Calculated properties

formula	space group	system	theory	remark	result
loss of one N atom from adsorbed N2O to the Pt(111) surface, leaving NO* and N*	-	-	harmonic transition-state theory on r²SCAN+rVV10//rev-vdW-DF2	the same calculation in rev-vdW-DF2 missed its lab check on barriers; an earlier saddle may be higher	log10 of the rate constant of the forward reaction in s⁻¹ at 200 °C 9.1; log10 of the rate constant of the forward reaction in s⁻¹ at 300 °C 9.5; log10 of the rate constant of the forward reaction in s⁻¹ at 400 °C 9.8; log10 of the reverse reaction rate per site in s⁻¹ at unit coverages and 300 °C -0.5; common logarithm of the reaction probability per molecule striking the surface from the gas at 300 °C -2.8
reaction NiCp(NO)* → Ni(Cp)* + NO* on Ni/Si-terminated NiSi(111) precovered with 2.6 N(CH3)2 per nm²	-	slab area 1.16 × 10⁻¹⁴ cm² per cell	r²SCAN+rVV10//rev-vdW-DF2	the same calculation in rev-vdW-DF2 missed its lab check on clean surfaces' barriers; the layer rearranges into a higher form than its reference, and a lower one may exist; an adsorbed state may be short-lived	reaction barrier measured from the adsorbed reactant 0.76 eV
Langmuir–Hinshelwood step cyclo[C(O)CCHCHCHCH](a) + O(a) → cyclo[C(O)CCCHCHCH](a) + OH(a) over Ir(100)	-	-	rev-vdW-DF2	the barrier may be too low, as DFT didn't follow the whole path	transition-state C–H bond length for the bond being broken 1.60 angstrom; forming H-O bond distance at the TS 1.08 angstrom; rigid-slab imaginary frequency at the first-order saddle point, given as a positive number 212 cm^-1; net Bader charge of the adsorbate at the transition state -1.16 e; ΔE_ZPE‡ for the forward reaction -0.10 eV
amorphous SiO2 with 4.1 OH per nm²	-	band of the symmetric C-H stretch of CH2 bonded to two C (2 modes per cell) at the reacting site after the step O-H* + SiMe3(NC4H8) → O-SiMe2(NC4H8)* + CH4, 1.5 nm² cell	r²SCAN+rVV10	not checked against measurements; one small patch, and a learned potential made the glass; the product may have lower forms	out-of-plane IR intensity per cell 4.4 km/mol
monoclinic gallia	-	Hg_Ga, charge +1, spin 1, on the Ga site with 6 O at a mean 2.00 Å, about Cs symmetry, nucleus: Ga with 6 O at 1.92 to 2.08 Å, 3.14 Å from the atom with the most spin, mean of 2 alike	PBEsol on HSE06 geometries	the isotropic part lacks core polarization	⁶⁹Ga isotropic hyperfine coupling -20.1 MHz; anisotropic part (A∥ − a_iso)/2 of the ⁶⁹Ga hyperfine interaction 0.35 MHz
Ru2Al3	I4/mmm, tetragonal	Zn dissolved, Δμi ≤ 0 and vacancy E_f ≥ 0 as the only bounds on the rich limits, no limits from other compounds	PBEsol on r²SCAN geometries	the same calculation in r2SCAN missed its lab check; this route is in doubt	equilibrium activation energy for diffusion by the Ru vacancy mechanism, relative to its most stable site (Ru-rich limit) 6.79 eV; equilibrium activation energy Q for diffusion via Al vacancies in the Ru-rich limit, measured from its lowest-energy site 2.86 eV; equilibrium activation energy Q for diffusion via Ru vacancies in the Al-rich limit, measured from its lowest-energy site 3.67 eV; equilibrium activation energy for diffusion by the Al vacancy mechanism, relative to its most stable site (Al-rich limit) 5.33 eV
clean Ge(001) 2×1	-	reaction Si2H6(g) → Si2H5* + H* (dissociative adsorption; Si2H5 goes to the Ge atom and H to the B atom) at the two atoms of one dimer (bare Ge and bare B), slab model with a 2.56 nm² lateral cell	transition-state theory on r²SCAN+rVV10	this method missed its lab check on barriers; a barrierless path may exist; one fragment hasn't reached its own site	log rate (base 10, s⁻¹ per free site) with the gas at 1 Torr as the initial state, at 300 °C 4.4; log rate (base 10, s⁻¹ per free site) with the gas at 1 Torr as the initial state, at 400 °C 4.0; log rate (base 10, s⁻¹ per free site) with the gas at 1 Torr as the initial state, at 500 °C 3.8; log k (base 10, s⁻¹) referenced to the adsorbed state, T = 300 °C 10.9; log k (base 10, s⁻¹) referenced to the adsorbed state, T = 400 °C 11.2; log k (base 10, s⁻¹) referenced to the adsorbed state, T = 500 °C 11.4
Pt2Al3	P-3m1, trigonal	freestanding nanowire (growth direction [0001], diameter 0.44 nm), 5-atom Al3Pt2 repeat unit, axial transport at 300 K	RPBE on rescaled r²SCAN geometries	not checked against measurements; very sensitive to the Fermi level	conductance in the ballistic limit (Fermi energy shifted by -0.2 eV) 1.97 G₀; conductance in the ballistic limit (Fermi energy shifted by -0.1 eV) 1.85 G₀; conductance in the ballistic limit (Fermi energy shifted by +0.1 eV) 1.03 G₀; conductance in the ballistic limit (Fermi energy shifted by +0.2 eV) 1.58 G₀
4H-SiC(0001), with one OH on each top Si atom	-	ordered monolayer of the silanetriol C12H12O3Si (O-H* + R-Si(OH)3 → O-Si(OH)2R* + H2O, R = biphenyl-4-yl), 4.88 molecules per nm², 2 per cell	r²SCAN+rVV10 on rev-vdW-DF2 geometries	not checked against measurements; on the hexagonally stacked one of this polytype's two terraces; the silanes aren't cross-linked; a packing that reacted further is lower, so the layer may not last	grafting energy per molecule from the vapour onto the ungrafted surface (favourable when negative) 0.08 eV
aqueous species WF3(OH)3²⁻	-	octahedral, S = 1	ωB97M-V/SMD//B3LYP-D4 with no outer waters	-	q_IAO(W) 1.80 e; average intrinsic atomic orbital (IAO) charge per F ligand -0.70 e; average intrinsic atomic orbital (IAO) charge per OH ligand -0.57 e; maximum hydrogen IAO charge 0.377 e; spin population at the W center 1.82
zinc-blende gallium(III) phosphide	-	N_P-V_P, charge 0, spin 1/2, about C1 symmetry, nucleus: P with 4 Ga at 2.35 to 2.38 Å, 6.16 Å from the atom with the most spin	hybrid DFT (HSE06)	this charge is never the stable one; the isotropic part lacks core polarization	isotropic ³¹P hyperfine coupling constant 62.9 MHz; anisotropic part of the ³¹P hyperfine tensor, (A∥ − a_iso)/2 7.37 MHz
the reaction Ni(dmap)* → Ni* + dmap* on Al/Ni-terminated NiAl(110) precovered with 5.3 Al(CH3) per nm²	-	0.94 nm² cell, dmap: 1-dimethylamino-2-propoxide	r²SCAN+rVV10//rev-vdW-DF2	this method puts whole depositions too far uphill; an adsorbed state may be short-lived	ΔrE for separately adsorbed species -0.50 eV